TaNi8 (space group No. 139) / r2SCAN / states at Fermi level with spin-orbit coupling: 1.05 per eV per atom / cohesive energy with spin-orbit coupling: 5.02 eV/atom